{"formula": "Ba₃Zn₄Ga₂", "sg": "#12", "case": "neutral antisite Ga on the Zn sublattice (next to 2 Ga and 1 Zn), 27-atom cell", "xc": "r²SCAN", "density of states N(E) averaged over approximately EF ± 0.4 eV [states/eV per atom]": 0.806}
{"formula": "Ba₃Sc₂TaO₉", "sg": "#164", "case": "neutral antisite Ba on the Sc sublattice, 30-atom cell", "xc": "r²SCAN", "density of states N(E) averaged over approximately EF ± 0.4 eV [states/eV per atom]": 0.347}
{"formula": "BaRh₃B₂", "sg": "#191", "case": "Fe at the Rh position, 1 in 18", "xc": "vdW-DF2", "density of states N(E) averaged over approximately EF ± 0.4 eV [states/eV per atom]": 0.328}
{"formula": "Co₇Ni₅", "sg": "#25", "xc": "HSE06", "density of states N(E) averaged over approximately EF ± 0.4 eV [states/eV per atom]": 0.339, "spin polarization near EF [%]": -29.19, "largest local spin magnetic moment μ_spin [μ_B]": 2.105}
{"formula": "Zr₂PtGa₃", "sg": "#194", "case": "neutral antisite Zr on the Pt sublattice, 36-atom cell", "xc": "HISS", "density of states N(E) averaged over approximately EF ± 0.4 eV [states/eV per atom]": 0.544}
{"formula": "Zr₃AlC", "sg": "#63", "xc": "WC", "density of states N(E) averaged over approximately EF ± 0.4 eV [states/eV per atom]": 0.718}
{"formula": "SnPt₂STe₄Se", "sg": "#8", "xc": "MS1", "density of states N(E) averaged over approximately EF ± 0.4 eV [states/eV per atom]": 0.223}
{"formula": "Be15FeCu16", "sg": "Fm-3m", "xc": "LAK", "density of states N(E) averaged over approximately EF ± 0.4 eV [states/eV per atom]": 0.292, "spin polarization near EF [%]": -14.88, "largest local spin magnetic moment μ_spin [μ_B]": 2.963}
{"formula": "HfZrGe₂As₂", "sg": "#99", "case": "neutral antisite Zr on the Hf sublattice, 24-atom cell", "xc": "r2SCAN+SOC", "density of states N(E) averaged over approximately EF ± 0.4 eV [states/eV per atom]": 0.308}
{"formula": "SnSbAs₂", "sg": "#160", "xc": "r2SCAN+rVV10+SOC", "remark": "doubtful: the average over energy may be far from the value at the Fermi level itself, and can even change the other way", "density of states N(E) averaged over approximately EF ± 0.4 eV [states/eV per atom]": 0.393}
{"formula": "VW", "sg": "#221", "case": "Ti at the vanadium position, 1 in 16", "xc": "AM05", "density of states N(E) averaged over approximately EF ± 0.4 eV [states/eV per atom]": 0.957}
{"formula": "HfNbTi₃C₅", "sg": "#160", "case": "neutral H interstitial defect, 40-atom cell", "xc": "r2SCAN+rVV10", "density of states N(E) averaged over approximately EF ± 0.4 eV [states/eV per atom]": 0.215}
{"formula": "TaSi6C7", "sg": "R3m", "case": "Ge substituting for C (site 7 of 7), 14.3% Ge", "xc": "r2SCAN+D3(BJ)+SOC", "density of states N(E) averaged over approximately EF ± 0.4 eV [states/eV per atom]": 0.185}
{"formula": "Hf2TaRh3Zn6", "sg": "Cmm2", "xc": "r2SCAN+SOC", "density of states N(E) averaged over approximately EF ± 0.4 eV [states/eV per atom]": 0.488, "mixing enthalpy with respect to P4mm TaRhZn₂ and P4mm HfRhZn₂ [meV per atom]": 10.20}
{"formula": "LaRhPdGa2", "sg": "P4/nmm", "xc": "HSE06", "density of states N(E) averaged over approximately EF ± 0.4 eV [states/eV per atom]": 0.416}
{"formula": "Y₃C", "sg": "#71", "case": "Ca at the Y position (site 1 of 2), 1 in 27", "xc": "PBEsol", "density of states N(E) averaged over approximately EF ± 0.4 eV [states/eV per atom]": 1.135}
{"formula": "TiTa₅C₃", "sg": "#146", "case": "neutral Ti monovacancy, 36-atom cell", "xc": "r2SCAN+D3(BJ)", "density of states N(E) averaged over approximately EF ± 0.4 eV [states/eV per atom]": 0.448}
{"formula": "PtAgBi₆", "sg": "#148", "case": "Au at the Ag position, 1 in 4", "xc": "HSE06", "remark": "doubtful", "density of states N(E) averaged over approximately EF ± 0.4 eV [states/eV per atom]": 0.389}
{"formula": "Ba₂Ag₄Sn₃Bi", "sg": "#115", "case": "In at the Sn position (4-fold site), 1 in 12", "xc": "r2SCAN+SOC", "density of states N(E) averaged over approximately EF ± 0.4 eV [states/eV per atom]": 0.437}
{"formula": "Fe6In2Sn3Pb", "sg": "Imm2", "xc": "r2SCAN+rVV10", "remark": "not the ground state", "density of states N(E) averaged over approximately EF ± 0.4 eV [states/eV per atom]": 0.516, "spin polarization near EF [%]": -27.70, "largest local spin magnetic moment μ_spin [μ_B]": 2.574}
{"formula": "Mg₃RuRh₂Sn₃", "sg": "#189", "case": "neutral native Mg interstitial, 27-atom cell", "xc": "r²SCAN", "density of states N(E) averaged over approximately EF ± 0.4 eV [states/eV per atom]": 0.404}
{"formula": "MoCuAl4", "sg": "I4/mmm", "xc": "AM05", "density of states N(E) averaged over approximately EF ± 0.4 eV [states/eV per atom]": 0.181}
{"formula": "Zr₃Ta₄C₇", "sg": "#12", "case": "Sc at the Zr position (site 1 of 2), 1 in 9", "xc": "HSE06", "density of states N(E) averaged over approximately EF ± 0.4 eV [states/eV per atom]": 0.199}
{"formula": "Pt2B", "sg": "P63/mmc", "xc": "MS-PBEl", "density of states N(E) averaged over approximately EF ± 0.4 eV [states/eV per atom]": 0.503}
{"formula": "SrMg₅", "sg": "#191", "case": "neutral antisite Mg on the Sr sublattice, 72-atom cell", "xc": "r²SCAN", "density of states N(E) averaged over approximately EF ± 0.4 eV [states/eV per atom]": 0.538}
{"formula": "BaAu2Ga2", "sg": "P4/nmm", "xc": "OFR2", "density of states N(E) averaged over approximately EF ± 0.4 eV [states/eV per atom]": 0.545}
{"formula": "LaCu2Zn2", "sg": "I4/mmm", "xc": "HSE12", "density of states N(E) averaged over approximately EF ± 0.4 eV [states/eV per atom]": 0.519}
{"formula": "Sr2Ca2SiGe3N4", "sg": "Pm", "xc": "r²SCAN", "density of states N(E) averaged over approximately EF ± 0.4 eV [states/eV per atom]": 0.179}
{"formula": "NiSi", "sg": "Pmmn", "case": "Sb substituting for Si, 1 in 16", "xc": "GAM", "remark": "doubtful: it relaxed to a cell whose proportions differ from the given one's by over 8%", "density of states N(E) averaged over approximately EF ± 0.4 eV [states/eV per atom]": 0.325}
{"formula": "Zr₂CoRuSi₂", "sg": "#12", "xc": "r²SCAN", "density of states N(E) averaged over approximately EF ± 0.4 eV [states/eV per atom]": 0.528, "mixing enthalpy with respect to Cmcm ZrCoSi and Cmcm ZrRuSi [meV per atom]": -9.831}
{"formula": "Ta₃Mo₃C₄", "sg": "#99", "case": "neutral Ta monovacancy (site 1 of 3), 40-atom cell", "xc": "r²SCAN", "density of states N(E) averaged over approximately EF ± 0.4 eV [states/eV per atom]": 0.438}
{"formula": "Sr₂MgAu₄Si₃", "sg": "#115", "case": "neutral native Au interstitial, 40-atom cell", "xc": "PBEsol", "density of states N(E) averaged over approximately EF ± 0.4 eV [states/eV per atom]": 0.370}